Calculated properties

PBEsol+DMFT run on Mo₃W in Fm3̄m, #225 finished: largest paramagnetic-state d-shell local moment at long times = 0.091 Bohr magnetons, largest instantaneous d-shell magnetic moment = 1.746 Bohr magnetons, mass enhancement m*/m = 1.076